Computed values

CoGa2Mg [Pnma], (101) facet, no spin; DFT-r2SCAN; surface energy γ: 1.3 J/m2
CaYMgTaO6 [Pc], (010) surface, against: SiC; band alignment (HSE06, as a correction to r²SCAN) (remark: about 0.4 eV less on a face of like energy); HSE06 conduction band offset relative to cubic SiC: 2.62 eV
GeNi4Si [P21/m], (001) facet, sites: 1; RPA, on RPBE's structures; RPA adsorption energy of H: -0.41 eV; RPA adsorption energy of Cl: -1.14 eV; RPA adsorption energy difference ΔE_H* − ΔE_Cl*: 0.73 eV
ZnAl3GeN5 [P21]; DFT-r2SCAN; mean atomic volume: 11 Å³ per atom
Cs2N4TaV [F-43m]; DFT-r2SCAN; total magnetic moment per atom: 0.0 μ_B/atom
BiO6Sr2Y [P21/c]; an optimally tuned hybrid (PBE-based, with a spin-orbit correction); theoretical Eg^dir − Eg (optimally tuned hybrid): 0.23 eV
MnNiO4Zn [Imma]; r²SCAN+U; shear modulus μ: 72 GPa; modulus of elasticity: 192 GPa
LiS4Sc3 [R-3m]; DFT-r2SCAN; mean atomic volume: 18 Å³ per atom
Co4Sc3GaCr4O16 [P2], (001) surface; DFT-r2SCAN; valence band maximum below the vacuum level: 4.5 eV
B4Na6O16SSn2 [Fd-3]; DFT-r2SCAN; formation energy per atom: -2.2 eV per atom
MgPdSn [F-43m]; DFT-r2SCAN; bulk modulus B: 87 GPa
AlGeLiN4Si [I-4]; DFT-r2SCAN; theoretical smallest direct gap: 4.02 eV